Simulation summary

compound & system & functional & remark & result \\
\hline
monoclinic HfO2 & aluminum-for-hafnium substitution, charge +1, spin 1, about C1 symmetry, nucleus: O with 3 Hf at 2.05 to 2.15 Å, 4.65 Å from the atom with the most spin & DD-PBE0 on HSE06 geometries & a lower, rearranged state exists; the sign means little, as η is near 1 & ¹⁷O quadrupolar coupling constant CQ -0.87 MHz \\
α-quartz SiO2 & oxygen monovacancy, charge +1, spin 1/2, about C1 symmetry, nucleus: O with 2 Si at 1.61 Å, 3.58 Å from the atom with the most spin & r2SCAN on HSE06 geometries & this charge is never the stable one & ¹⁷O quadrupolar coupling constant CQ -5.17 MHz; Voronoi spin population of the atom 0.011 electrons \\